Relaxed structures from a DFT study of Ru substituting for Si at the coincidence interface of C54 TiSi2(001) with Ti-terminated TiN(111)

They can include metastable forms and reference structures, such as a clean host or a free molecule. Learned potentials proposed many of the starting structures, and made any amorphous part.

A slab (N57RuSi83Ti118, net moment 9.9 μB), relaxed in r2SCAN with the first 59 atoms held:
259
Lattice="11.873 4.1324 0 2.3153 12.3972 0 0 0 33.44" pbc="T T F"
N 5.993 2.881 12.629
N 10.833 10.036 12.637
N 9.554 12.662 12.638
N 11.152 15.067 12.637
N 1.489 0.721 12.671
N 3.136 3.07 12.661
N 10.489 5.062 12.72
N 7.623 5.269 12.656
N 4.684 5.479 12.679
N 1.853 5.725 12.714
N 12.097 7.457 12.729
N 9.222 7.666 12.7
N 6.315 7.886 12.724
N 3.45 8.088 12.681
N 7.937 10.29 12.687
N 5.061 10.464 12.736
N 2.166 10.709 12.698
N 12.441 12.46 12.67
N 6.671 12.865 12.661
Ti 6.109 4.567 13.722
Ti 10.93 11.698 13.731
Ti 4.564 2.109 13.843
Ti 7.717 6.919 13.849
Ti 9.324 9.356 13.83
Ti 5.141 12.143 13.834
Ti 1.655 2.391 13.873
Ti 8.968 4.285 13.901
Ti 3.227 4.673 13.916
Ti 4.81 7.104 13.888
Ti 1.941 7.447 13.91
Ti 12.232 9.164 13.885
Ti 3.497 9.743 13.884
Ti 8.077 11.992 13.892
Ti 2.341 12.381 13.874
Ti 12.467 14.15 13.855
Ti 9.672 14.332 13.866
Ti 10.572 6.721 13.986
Ti 6.492 9.552 13.988
Si 6.182 6.657 16.047
Si 10.833 9.557 16.049
Si 13.532 13.508 16.039
Si 8.488 13.602 16.032
Si 1.203 1.204 16.094
Si 3.486 2.709 16.054
Si 8.522 5.519 16.061
Si 8.543 10.79 16.062
Si 3.856 11.013 16.078
Si 10.798 15.091 16.07
Ti 6.071 3.892 16.218
Si 3.765 5.577 16.19
Si 1.316 6.602 16.196
Ti 10.915 12.4 16.217
Ti 1.279 3.96 16.28
Ti 10.782 3.991 16.3
Ti 3.899 8.213 16.301
Ti 8.494 8.15 16.286
Ti 6.212 12.269 16.264
Si 6.184 9.599 16.443
Si 10.831 6.714 16.457
Ti 4.488 2.155 6.504
Ti 1.608 2.373 6.51
Ti 8.99 4.333 6.506
Ti 6.106 4.551 6.503
Ti 3.222 4.767 6.507
Ti 10.603 6.722 6.513
Ti 7.722 6.941 6.51
Ti 4.84 7.161 6.512
Ti 1.958 7.377 6.51
Ti 12.215 9.114 6.511
Ti 9.335 9.328 6.511
Ti 6.455 9.549 6.514
Ti 3.575 9.77 6.515
Ti 10.95 11.723 6.502
Ti 8.069 11.939 6.505
Ti 5.189 12.158 6.512
Ti 2.312 12.38 6.511
Ti 12.569 14.12 6.505
Ti 9.687 14.336 6.499
N 2.988 1.429 7.669
N 7.487 3.607 7.662
N 4.602 3.824 7.663
N 1.723 4.041 7.671
N 11.983 5.781 7.675
N 9.105 5.998 7.674
N 6.219 6.217 7.67
N 3.337 6.436 7.67
N 10.717 8.387 7.674
N 7.835 8.604 7.674
N 4.955 8.823 7.676
N 2.077 9.044 7.672
N 12.332 10.782 7.669
N 9.449 10.995 7.667
N 6.569 11.213 7.671
N 3.691 11.435 7.677
N 11.066 13.393 7.661
N 8.183 13.608 7.662
N 12.685 15.787 7.67
Ti 1.488 0.704 8.904
Ti 5.984 2.88 8.884
Ti 3.102 3.097 8.897
Ti 10.485 5.057 8.91
Ti 7.602 5.276 8.893
Ti 4.717 5.491 8.892
Ti 1.841 5.707 8.904
Ti 12.099 7.447 8.909
Ti 9.216 7.665 8.908
Ti 6.334 7.882 8.91
Ti 3.455 8.1 8.91
Ti 10.832 10.054 8.895
Ti 7.947 10.27 8.903
Ti 5.069 10.488 8.909
Ti 2.19 10.711 8.903
Ti 12.447 12.45 8.89
Ti 9.565 12.665 8.885
Ti 6.682 12.879 8.895
Ti 11.183 15.062 8.893
N 4.486 2.15 10.164
N 1.604 2.374 10.188
N 8.989 4.336 10.173
N 6.1 4.553 10.16
N 3.214 4.766 10.177
N 10.604 6.72 10.19
N 7.723 6.94 10.186
N 4.831 7.161 10.185
N 1.955 7.378 10.178
N 12.216 9.111 10.184
N 9.331 9.321 10.183
N 6.448 9.542 10.194
N 3.571 9.766 10.191
N 10.947 11.72 10.165
N 8.058 11.936 10.171
N 5.184 12.152 10.183
N 12.565 14.125 10.172
N 9.678 14.332 10.156
N 14.18 16.515 10.19
Ti 7.493 3.609 11.425
Ti 4.593 3.826 11.432
Ti 6.208 6.224 11.443
Ti 12.336 10.777 11.444
Ti 9.438 10.984 11.431
Ti 11.062 13.396 11.428
Ti 8.186 13.605 11.437
Ti 2.983 1.427 11.451
Ti 1.724 4.044 11.482
Ti 11.985 5.787 11.489
Ti 9.107 5.997 11.475
Ti 3.337 6.426 11.472
Ti 10.722 8.378 11.472
Ti 7.82 8.6 11.484
Ti 4.952 8.828 11.498
Ti 2.057 9.044 11.457
Ti 6.563 11.204 11.478
Ti 3.681 11.436 11.461
Ti 12.684 15.79 11.474
Ti 4.932 1.941 18.239
Ti 12.066 14.339 18.237
Si 7.367 3.344 18.285
Si 2.592 3.356 18.345
Si 4.875 4.691 18.312
Ti 7.313 6.078 18.313
Si 2.537 8.79 18.347
Ti 9.693 10.209 18.307
Si 2.577 11.584 18.323
Si 12.119 11.597 18.313
Si 9.618 12.941 18.283
Si 4.856 12.963 18.309
Si 9.641 4.721 18.38
Ti 2.56 6.076 18.399
Ti 12.094 6.053 18.421
Si 4.997 7.464 18.41
Si 9.687 7.476 18.425
Si 7.311 8.819 18.426
Si 12.008 8.818 18.394
Ti 4.9 10.23 18.409
Si 7.357 11.559 18.369
Si 4.99 3.323 20.434
Si 9.73 11.618 20.45
Si 7.241 12.959 20.448
Si 12.011 12.956 20.446
Ti 9.66 14.338 20.423
Si 12.073 15.718 20.442
Si 0.172 0.511 20.499
Ti 2.578 1.942 20.492
Si 2.533 4.68 20.517
Si 7.275 4.665 20.451
Ti 4.928 6.059 20.504
Ti 9.689 6.073 20.519
Si 7.333 7.443 20.506
Si 2.591 7.472 20.528
Si 12.099 7.471 20.503
Si 4.889 8.813 20.513
Si 9.655 8.845 20.503
Ti 2.552 10.204 20.489
Ti 7.299 10.217 20.537
Ti 12.069 10.218 20.504
Si 4.96 11.634 20.509
Si 6.126 2.605 22.554
Si 1.393 2.658 22.64
Ti 3.791 4.022 22.618
Ti 8.526 4.01 22.587
Si 6.184 5.406 22.585
Si 10.947 5.403 22.579
Si 8.473 6.763 22.635
Ti 6.117 8.149 22.613
Ti 10.884 8.14 22.607
Si 3.758 9.519 22.646
Si 8.524 9.506 22.637
Si 10.822 10.877 22.594
Ti 3.712 12.259 22.631
Ti 8.479 12.258 22.587
Ti 13.21 12.288 22.646
Si 6.124 13.645 22.635
Si 10.874 13.671 22.569
Si 13.17 14.996 22.599
Si 1.427 5.394 22.668
Si 3.71 6.748 22.665
Si 6.049 10.907 22.657
Si 1.433 1.276 24.7
Si 3.926 2.62 24.702
Ti 6.153 4.033 24.696
Ti 10.91 4.029 24.708
Si 6.129 6.752 24.712
Si 10.903 6.755 24.709
Si 6.078 9.535 24.747
Si 10.917 9.511 24.735
Si 8.42 10.867 24.743
Ti 10.82 12.256 24.714
Si 8.535 13.65 24.663
Si 10.763 15.029 24.707
Si 8.582 5.359 24.757
Si 1.285 6.755 24.787
Ti 3.675 8.118 24.834
Ti 8.51 8.129 24.816
Si 3.665 10.905 24.776
Si 13.153 13.7 24.841
Ti 1.453 3.979 24.865
Si 3.814 5.355 24.851
Ti 6.097 12.296 24.867
Si 2.784 2.312 26.74
Ti 5.336 1.988 26.847
Ti 12.075 5.988 26.804
Ti 7.448 6.207 26.806
Si 9.926 7.303 26.841
Ti 9.603 10.002 26.843
Ru 2.152 11.387 26.843
Si 7.354 3.659 26.925
Si 9.695 4.62 26.933
Ti 2.596 6.271 26.873
Si 5.128 7.272 26.857
Si 7.06 8.921 26.863
Si 11.961 8.889 26.864
Ti 4.682 9.978 26.86
Si 7.462 11.522 26.885
Si 11.957 11.555 26.916
Si 4.295 12.425 26.924
Ti 11.655 14.256 26.936
Si 4.994 4.696 26.973
Si 2.161 8.916 27.068
Si 9.755 12.533 27.136

A slab (N57RuSi83Ti118, net moment 6.8 μB), relaxed in r2SCAN with the first 59 atoms held:
259
Lattice="11.873 4.1324 0 2.3153 12.3972 0 0 0 33.44" pbc="T T F"
N 5.993 2.881 12.629
N 10.833 10.036 12.637
N 9.554 12.662 12.638
N 11.152 15.067 12.637
N 1.489 0.721 12.671
N 3.136 3.07 12.661
N 10.489 5.062 12.72
N 7.623 5.269 12.656
N 4.684 5.479 12.679
N 1.853 5.725 12.714
N 12.097 7.457 12.729
N 9.222 7.666 12.7
N 6.315 7.886 12.724
N 3.45 8.088 12.681
N 7.937 10.29 12.687
N 5.061 10.464 12.736
N 2.166 10.709 12.698
N 12.441 12.46 12.67
N 6.671 12.865 12.661
Ti 6.109 4.567 13.722
Ti 10.93 11.698 13.731
Ti 4.564 2.109 13.843
Ti 7.717 6.919 13.849
Ti 9.324 9.356 13.83
Ti 5.141 12.143 13.834
Ti 1.655 2.391 13.873
Ti 8.968 4.285 13.901
Ti 3.227 4.673 13.916
Ti 4.81 7.104 13.888
Ti 1.941 7.447 13.91
Ti 12.232 9.164 13.885
Ti 3.497 9.743 13.884
Ti 8.077 11.992 13.892
Ti 2.341 12.381 13.874
Ti 12.467 14.15 13.855
Ti 9.672 14.332 13.866
Ti 10.572 6.721 13.986
Ti 6.492 9.552 13.988
Si 6.182 6.657 16.047
Si 10.833 9.557 16.049
Si 13.532 13.508 16.039
Si 8.488 13.602 16.032
Si 1.203 1.204 16.094
Si 3.486 2.709 16.054
Si 8.522 5.519 16.061
Si 8.543 10.79 16.062
Si 3.856 11.013 16.078
Si 10.798 15.091 16.07
Ti 6.071 3.892 16.218
Si 3.765 5.577 16.19
Si 1.316 6.602 16.196
Ti 10.915 12.4 16.217
Ti 1.279 3.96 16.28
Ti 10.782 3.991 16.3
Ti 3.899 8.213 16.301
Ti 8.494 8.15 16.286
Ti 6.212 12.269 16.264
Si 6.184 9.599 16.443
Si 10.831 6.714 16.457
Ru 7.964 10.269 4.719
Ti 4.491 2.143 6.506
Ti 1.612 2.365 6.509
Ti 8.988 4.341 6.502
Ti 6.109 4.558 6.501
Ti 3.222 4.767 6.494
Ti 10.598 6.732 6.518
Ti 7.722 6.958 6.498
Ti 4.848 7.171 6.514
Ti 1.948 7.377 6.508
Ti 12.202 9.115 6.513
Ti 9.284 9.363 6.489
Ti 6.511 9.576 6.49
Ti 3.585 9.769 6.519
Ti 10.932 11.714 6.488
Ti 8.066 11.875 6.484
Ti 5.202 12.148 6.501
Ti 2.319 12.377 6.507
Ti 12.562 14.113 6.501
Ti 9.679 14.326 6.502
N 2.99 1.424 7.665
N 7.488 3.608 7.655
N 4.604 3.824 7.653
N 1.722 4.04 7.661
N 11.984 5.779 7.67
N 9.103 6.002 7.668
N 6.222 6.222 7.665
N 3.336 6.437 7.659
N 10.729 8.377 7.676
N 7.835 8.603 7.706
N 4.941 8.818 7.676
N 2.074 9.044 7.666
N 12.326 10.781 7.664
N 9.449 10.994 7.702
N 6.569 11.213 7.703
N 3.695 11.433 7.671
N 11.062 13.389 7.655
N 8.184 13.623 7.663
N 12.685 15.787 7.66
Ti 1.491 0.701 8.901
Ti 5.985 2.893 8.883
Ti 3.106 3.098 8.892
Ti 10.486 5.056 8.905
Ti 7.603 5.28 8.889
Ti 4.714 5.494 8.886
Ti 1.84 5.703 8.898
Ti 12.11 7.439 8.909
Ti 9.229 7.66 8.911
Ti 6.32 7.88 8.913
Ti 3.443 8.094 8.909
Ti 10.841 10.042 8.898
Ti 7.945 10.268 8.939
Ti 5.059 10.479 8.911
Ti 2.189 10.709 8.898
Ti 12.442 12.449 8.886
Ti 9.562 12.678 8.887
Ti 6.687 12.891 8.897
Ti 11.183 15.063 8.887
N 4.487 2.154 10.163
N 1.608 2.371 10.188
N 8.989 4.337 10.17
N 6.1 4.558 10.16
N 3.214 4.766 10.174
N 10.607 6.717 10.189
N 7.723 6.942 10.183
N 4.826 7.159 10.184
N 1.95 7.376 10.178
N 12.219 9.108 10.184
N 9.335 9.316 10.191
N 6.442 9.539 10.203
N 3.566 9.763 10.19
N 10.945 11.72 10.162
N 8.059 11.942 10.179
N 5.185 12.151 10.18
N 12.564 14.124 10.169
N 9.678 14.337 10.155
N 14.18 16.514 10.187
Ti 2.982 1.428 11.449
Ti 7.494 3.609 11.425
Ti 4.593 3.827 11.431
Ti 6.208 6.223 11.441
Ti 12.337 10.778 11.442
Ti 9.439 10.985 11.431
Ti 11.063 13.397 11.427
Ti 8.186 13.605 11.437
Ti 1.724 4.044 11.481
Ti 11.985 5.787 11.488
Ti 9.107 5.996 11.473
Ti 3.337 6.426 11.471
Ti 10.722 8.378 11.473
Ti 7.82 8.599 11.484
Ti 4.952 8.828 11.498
Ti 2.056 9.044 11.457
Ti 6.562 11.204 11.478
Ti 3.68 11.435 11.459
Ti 12.684 15.79 11.472
Ti 4.93 1.938 18.235
Ti 12.07 14.343 18.236
Si 2.589 3.349 18.339
Si 7.367 3.342 18.294
Si 4.872 4.683 18.308
Ti 7.311 6.076 18.322
Si 2.54 8.794 18.336
Ti 9.693 10.206 18.313
Si 2.579 11.589 18.322
Si 12.117 11.601 18.308
Si 9.621 12.948 18.291
Si 4.854 12.961 18.309
Si 9.637 4.722 18.383
Ti 2.557 6.071 18.387
Ti 12.09 6.053 18.424
Si 4.992 7.459 18.405
Si 9.686 7.472 18.433
Si 7.314 8.813 18.425
Si 12.008 8.81 18.395
Ti 4.902 10.229 18.41
Si 7.356 11.559 18.363
Si 4.994 3.314 20.439
Si 7.239 12.961 20.446
Si 12.007 12.966 20.435
Ti 9.651 14.341 20.447
Si 0.165 0.519 20.514
Ti 2.572 1.943 20.489
Si 2.53 4.68 20.495
Si 7.267 4.663 20.469
Ti 4.935 6.046 20.49
Ti 9.683 6.065 20.531
Si 2.588 7.469 20.487
Si 7.332 7.451 20.517
Si 12.09 7.471 20.515
Si 4.908 8.805 20.509
Si 9.647 8.84 20.514
Ti 2.549 10.205 20.475
Ti 7.307 10.219 20.521
Ti 12.06 10.226 20.489
Si 4.959 11.628 20.509
Si 9.724 11.62 20.455
Si 12.069 15.715 20.451
Si 1.353 2.622 22.632
Si 6.112 2.616 22.605
Ti 3.762 3.994 22.592
Ti 8.523 4.008 22.587
Si 1.396 5.378 22.619
Si 6.166 5.39 22.624
Si 10.931 5.384 22.629
Si 3.714 6.752 22.585
Si 8.464 6.759 22.634
Ti 10.866 8.141 22.627
Ti 6.118 8.15 22.648
Si 3.764 9.54 22.6
Si 6.072 10.901 22.64
Si 10.823 10.893 22.596
Ti 3.725 12.276 22.633
Ti 8.474 12.281 22.582
Ti 13.231 12.276 22.596
Si 6.132 13.649 22.617
Si 10.882 13.658 22.573
Si 13.188 15.012 22.608
Si 8.52 9.55 22.657
Si 3.752 2.63 24.721
Si 3.736 5.405 24.71
Si 8.505 5.383 24.731
Si 1.319 6.749 24.73
Ti 3.738 8.129 24.709
Si 10.819 9.566 24.733
Si 3.731 10.861 24.746
Si 8.427 10.919 24.741
Ti 10.875 12.292 24.745
Si 13.296 13.637 24.745
Si 10.872 15.004 24.691
Si 1.428 1.242 24.767
Ti 1.338 4.01 24.814
Ti 6.138 3.997 24.8
Ti 10.903 4 24.789
Si 6.048 6.742 24.757
Si 10.837 6.748 24.751
Ti 8.469 8.112 24.799
Si 6.174 9.565 24.819
Ti 6.12 12.283 24.806
Si 8.514 13.62 24.761
Ti 4.975 1.972 26.828
Si 7.499 3.084 26.81
Si 2.7 3.242 26.839
Si 4.748 4.748 26.836
Ti 7.24 6.02 26.843
Ti 12.081 6.094 26.849
Ti 9.529 10.217 26.841
Si 2.673 11.56 26.842
Ti 12.1 14.337 26.841
Si 9.52 4.73 26.856
Ti 2.507 6.044 26.865
Si 9.779 7.357 26.883
Si 4.925 7.487 26.888
Si 2.599 8.769 26.89
Si 11.814 8.964 26.876
Ti 4.903 10.189 26.904
Si 12.157 11.614 26.85
Si 9.491 12.866 26.879
Si 4.815 12.995 26.882
Si 7.182 8.815 26.951

A slab (N57RuSi83Ti118, net moment 9.8 μB), relaxed in r2SCAN with the first 59 atoms held:
259
Lattice="11.873 4.1324 0 2.3153 12.3972 0 0 0 33.44" pbc="T T F"
N 5.993 2.881 12.629
N 10.833 10.036 12.637
N 9.554 12.662 12.638
N 11.152 15.067 12.637
N 1.489 0.721 12.671
N 3.136 3.07 12.661
N 10.489 5.062 12.72
N 7.623 5.269 12.656
N 4.684 5.479 12.679
N 1.853 5.725 12.714
N 12.097 7.457 12.729
N 9.222 7.666 12.7
N 6.315 7.886 12.724
N 3.45 8.088 12.681
N 7.937 10.29 12.687
N 5.061 10.464 12.736
N 2.166 10.709 12.698
N 12.441 12.46 12.67
N 6.671 12.865 12.661
Ti 6.109 4.567 13.722
Ti 10.93 11.698 13.731
Ti 4.564 2.109 13.843
Ti 7.717 6.919 13.849
Ti 9.324 9.356 13.83
Ti 5.141 12.143 13.834
Ti 1.655 2.391 13.873
Ti 8.968 4.285 13.901
Ti 3.227 4.673 13.916
Ti 4.81 7.104 13.888
Ti 1.941 7.447 13.91
Ti 12.232 9.164 13.885
Ti 3.497 9.743 13.884
Ti 8.077 11.992 13.892
Ti 2.341 12.381 13.874
Ti 12.467 14.15 13.855
Ti 9.672 14.332 13.866
Ti 10.572 6.721 13.986
Ti 6.492 9.552 13.988
Si 6.182 6.657 16.047
Si 10.833 9.557 16.049
Si 13.532 13.508 16.039
Si 8.488 13.602 16.032
Si 1.203 1.204 16.094
Si 3.486 2.709 16.054
Si 8.522 5.519 16.061
Si 8.543 10.79 16.062
Si 3.856 11.013 16.078
Si 10.798 15.091 16.07
Ti 6.071 3.892 16.218
Si 3.765 5.577 16.19
Si 1.316 6.602 16.196
Ti 10.915 12.4 16.217
Ti 1.279 3.96 16.28
Ti 10.782 3.991 16.3
Ti 3.899 8.213 16.301
Ti 8.494 8.15 16.286
Ti 6.212 12.269 16.264
Si 6.184 9.599 16.443
Si 10.831 6.714 16.457
Ti 4.488 2.155 6.504
Ti 1.608 2.373 6.51
Ti 8.99 4.333 6.506
Ti 6.106 4.551 6.503
Ti 3.222 4.767 6.507
Ti 10.603 6.722 6.513
Ti 7.722 6.941 6.51
Ti 4.84 7.161 6.512
Ti 1.958 7.377 6.51
Ti 12.215 9.114 6.511
Ti 9.335 9.328 6.511
Ti 6.455 9.548 6.514
Ti 3.575 9.77 6.515
Ti 10.95 11.723 6.502
Ti 8.069 11.939 6.505
Ti 5.189 12.158 6.512
Ti 2.312 12.38 6.511
Ti 12.569 14.119 6.505
Ti 9.687 14.336 6.498
N 2.988 1.429 7.669
N 7.487 3.607 7.662
N 4.602 3.824 7.662
N 1.723 4.041 7.671
N 11.983 5.781 7.675
N 9.105 5.998 7.674
N 6.219 6.217 7.67
N 3.337 6.436 7.67
N 10.717 8.386 7.674
N 7.835 8.604 7.674
N 4.955 8.823 7.676
N 2.077 9.044 7.672
N 12.332 10.782 7.669
N 9.449 10.995 7.666
N 6.569 11.213 7.671
N 3.691 11.435 7.677
N 11.066 13.393 7.661
N 8.183 13.608 7.662
N 12.685 15.787 7.67
Ti 1.488 0.704 8.904
Ti 5.984 2.88 8.884
Ti 3.102 3.097 8.897
Ti 10.485 5.057 8.91
Ti 7.602 5.276 8.893
Ti 4.717 5.49 8.892
Ti 1.841 5.707 8.904
Ti 12.099 7.447 8.909
Ti 9.216 7.665 8.908
Ti 6.334 7.882 8.91
Ti 3.455 8.1 8.91
Ti 10.832 10.054 8.895
Ti 7.947 10.27 8.903
Ti 5.069 10.488 8.909
Ti 2.19 10.711 8.903
Ti 12.447 12.45 8.89
Ti 9.564 12.664 8.885
Ti 6.682 12.879 8.895
Ti 11.183 15.062 8.893
N 4.486 2.15 10.164
N 1.604 2.374 10.187
N 8.989 4.336 10.173
N 6.1 4.553 10.16
N 3.214 4.766 10.177
N 10.604 6.72 10.19
N 7.723 6.94 10.186
N 4.831 7.161 10.185
N 1.955 7.378 10.178
N 12.216 9.111 10.184
N 9.33 9.321 10.183
N 6.448 9.542 10.194
N 3.571 9.765 10.191
N 10.947 11.72 10.165
N 8.058 11.936 10.171
N 5.184 12.152 10.183
N 12.565 14.125 10.172
N 9.678 14.332 10.156
N 14.18 16.515 10.19
Ti 7.493 3.609 11.425
Ti 4.593 3.826 11.432
Ti 6.208 6.224 11.443
Ti 12.336 10.777 11.444
Ti 9.438 10.984 11.431
Ti 11.062 13.397 11.428
Ti 8.186 13.605 11.437
Ti 2.983 1.428 11.451
Ti 1.724 4.044 11.482
Ti 11.985 5.787 11.489
Ti 9.107 5.997 11.475
Ti 3.337 6.426 11.472
Ti 10.723 8.378 11.472
Ti 7.82 8.6 11.484
Ti 4.952 8.828 11.498
Ti 2.057 9.044 11.458
Ti 6.563 11.204 11.478
Ti 3.681 11.436 11.461
Ti 12.684 15.79 11.473
Ti 4.928 1.939 18.235
Ti 12.068 14.345 18.238
Si 7.366 3.344 18.296
Si 2.591 3.356 18.332
Si 4.875 4.69 18.31
Ti 7.313 6.079 18.323
Si 2.539 8.798 18.338
Ti 9.694 10.211 18.316
Si 2.579 11.589 18.327
Si 12.121 11.606 18.308
Si 9.619 12.948 18.294
Si 4.853 12.953 18.305
Si 9.64 4.725 18.385
Ti 2.561 6.077 18.383
Ti 12.092 6.053 18.42
Si 4.996 7.462 18.412
Si 9.688 7.474 18.432
Si 7.314 8.816 18.427
Si 12.012 8.817 18.39
Ti 4.901 10.228 18.412
Si 7.356 11.557 18.363
Si 4.99 3.321 20.43
Si 7.236 12.957 20.443
Si 12.001 12.967 20.44
Si 0.166 0.52 20.51
Ti 2.58 1.94 20.466
Si 2.535 4.681 20.482
Si 7.276 4.666 20.472
Ti 4.936 6.053 20.502
Ti 9.687 6.07 20.533
Si 2.59 7.47 20.49
Si 7.338 7.454 20.524
Si 12.093 7.474 20.501
Si 4.904 8.81 20.523
Si 9.655 8.839 20.513
Ti 2.553 10.204 20.484
Ti 7.306 10.22 20.526
Ti 12.053 10.234 20.485
Si 4.964 11.632 20.509
Si 9.723 11.627 20.466
Ti 9.657 14.342 20.45
Si 12.065 15.719 20.454
Si 1.366 2.602 22.579
Si 6.113 2.636 22.576
Ti 3.765 4.006 22.591
Ti 8.524 4.003 22.601
Si 1.409 5.407 22.576
Si 6.183 5.396 22.616
Si 10.931 5.396 22.633
Si 3.72 6.779 22.614
Ti 10.888 8.144 22.62
Si 3.761 9.537 22.63
Si 8.514 9.52 22.647
Si 10.818 10.886 22.628
Ti 3.716 12.264 22.629
Ti 8.464 12.282 22.591
Ti 13.224 12.285 22.596
Si 10.878 13.649 22.603
Si 6.13 13.667 22.607
Si 13.181 15.017 22.593
Si 8.478 6.776 22.657
Ti 6.128 8.153 22.658
Si 6.081 10.894 22.661
Si 1.421 1.258 24.749
Si 3.706 2.649 24.732
Ti 1.377 4 24.68
Si 3.779 5.408 24.725
Si 8.541 5.407 24.734
Si 1.337 6.757 24.725
Si 8.583 10.87 24.684
Si 8.525 13.734 24.712
Si 13.23 13.66 24.723
Si 10.829 14.993 24.735
Ti 6.132 3.99 24.775
Ti 10.898 4.001 24.765
Si 6.119 6.736 24.781
Si 10.836 6.751 24.768
Ti 3.76 8.13 24.788
Ti 8.502 8.179 24.848
Si 10.94 9.513 24.752
Si 6.064 9.552 24.778
Si 3.741 10.894 24.773
Ti 6.187 12.308 24.794
Ti 10.834 12.276 24.826
Ru 7.236 10.512 26.605
Si 8.809 12.463 26.737
Si 7.378 3.009 26.827
Si 4.786 4.713 26.845
Si 9.591 4.732 26.834
Si 2.377 8.838 26.831
Si 12.187 11.569 26.849
Ti 4.841 1.963 26.859
Si 2.498 3.417 26.892
Ti 7.283 5.906 26.893
Ti 12.088 6.037 26.873
Ti 2.564 6.114 26.857
Si 5.076 7.295 26.925
Si 12.167 8.748 26.897
Ti 9.826 10.079 26.925
Si 2.622 11.554 26.87
Si 4.783 12.878 26.851
Ti 12.097 14.415 26.877
Si 9.73 7.319 26.961
Ti 4.763 9.944 26.962
Si 7.576 8.371 27.445
